Simulation summary

Task: estimate the r²SCAN result for HfNbNi2 (P4/nmm, no. 129).
Answer: net spin moment 0.00 μ_B/atom

Q: What does r2SCAN+rVV10 give for NbVS3 (P-1, no. 2)?
A: The net spin moment is 0.00 μ_B/atom.

Task: estimate the r2SCAN+rVV10 result for Rh2ZrS5 (P-3m1, no. 164).
Answer: net spin moment 0.00 μ_B/atom

Q: What does r²SCAN give for Fe6Ni2Al (R-3, no. 148)?
A: The net spin moment is 1.91 μ_B/atom.

Task: estimate the r2SCAN+U result for Mn6GeO8 (I-4, no. 82).
Answer: net spin moment 0.00 μ_B/atom

Q: What does r2SCAN+rVV10 give for La2V5Sb3 (P4mm, no. 99) (remark: the magnetic order is undecided)?
A: The net spin moment is 0.13 μ_B/atom.

Q: What does r2SCAN+rVV10 give for RhTaMoO7 (Cc, no. 9)?
A: The net spin moment is 0.00 μ_B/atom.

Q: What does r2SCAN+rVV10 give for RuNb2O7 (P1, no. 1)?
A: The net spin moment is 0.00 μ_B/atom.

Q: What does r2SCAN+U give for NiSiBO4 (I-4, no. 82)?
A: The net spin moment is 0.14 μ_B/atom.

Task: estimate the r²SCAN result for Ba2Nb2O5 (Cmmm).
Answer: net spin moment 0.00 μ_B/atom

Q: What does r2SCAN+rVV10 give for AgInZrTe4 (Pnma)?
A: The net spin moment is 0.00 μ_B/atom.

Task: estimate the GGA-PBEsol result for Ti15CrC8 (R3m, no. 160).
Answer: net spin moment 0.00 μ_B/atom

Task: estimate the r²SCAN result for Ba3Ir2O9 (R-3m, no. 166).
Answer: net spin moment 0.00 μ_B/atom

Q: What does r2SCAN+rVV10 give for K5Ti6Te12 (Cm, no. 8) (remark: the magnetic order is undecided)?
A: The net spin moment is 0.22 μ_B/atom.

Q: What does GGA-PBEsol give for LaNi3Au2 (P6/mmm, no. 191)?
A: The net spin moment is 0.00 μ_B/atom.

Task: estimate the r2SCAN+rVV10 result for TaNb2Se5 (Cc).
Answer: net spin moment 0.00 μ_B/atom

Task: estimate the r2SCAN+rVV10 result for Ga3CrTe6 (P-31m, no. 162) (remark: the magnetic order is undecided).
Answer: net spin moment 0.00 μ_B/atom

Task: estimate the r²SCAN result for ThMn2Si2 (I4/mmm).
Answer: net spin moment 0.00 μ_B/atom

Q: What does r2SCAN+U+rVV10 give for Bi2Co2O5 (I-4, no. 82)?
A: The net spin moment is 0.00 μ_B/atom.

Q: What does r2SCAN+U give for TiTaO4 (I4_1md, no. 109)?
A: The net spin moment is 0.00 μ_B/atom.

Q: What does r2SCAN+U give for Fe3Ti2O8 (Cmc21) (remark: the magnetic order is undecided)?
A: The net spin moment is 0.00 μ_B/atom.

Task: estimate the HSE06+D3 result for Sn2MoO4 (P2_1/c, no. 14).
Answer: net spin moment 0.00 μ_B/atom

Task: estimate the r²SCAN result for RuO3 (Pm-3m).
Answer: net spin moment 0.00 μ_B/atom

Q: What does r2SCAN+rVV10 give for zirconium(IV) oxynitrate (Pna2_1, no. 33)?
A: The net spin moment is 0.00 μ_B/atom.

Task: estimate the r2SCAN+rVV10 result for LaBiSbO6 (C2/c).
Answer: net spin moment 0.00 μ_B/atom

Q: What does r²SCAN give for BaLa5Ga3 (I4/mmm, no. 139) (remark: the magnetic order is undecided)?
A: The net spin moment is 0.05 μ_B/atom.

Q: What does r²SCAN give for monoclinic gallium monotelluride (C2/m, no. 12)?
A: The net spin moment is 0.00 μ_B/atom.

Task: estimate the r²SCAN result for La4Zn5P (P2/m, no. 10) (remark: the magnetic order is undecided).
Answer: net spin moment 0.07 μ_B/atom

Task: estimate the r²SCAN result for HfMoMn (Imma, no. 74).
Answer: net spin moment 0.00 μ_B/atom

Task: estimate the r²SCAN result for LaCoAl4 (Pmma, no. 51).
Answer: net spin moment 0.00 μ_B/atom

Q: What does r²SCAN give for BaSc2O4 (Pnma)?
A: The net spin moment is 0.00 μ_B/atom.

Q: What does r²SCAN give for AlTiTaO6 (P321)?
A: The net spin moment is 0.00 μ_B/atom.